Simulation summary

Q: What does r2SCAN give for Sn₂In₂Ag in No. 107?
A: The calculated band gap is 0.0 eV.